Computed values

At the HSE06 level, a (010)-oriented Ca$_{5}$SrS$_{6}$ surface in C2/m (6.0 Å film) shows an ionization energy of 4.61 eV.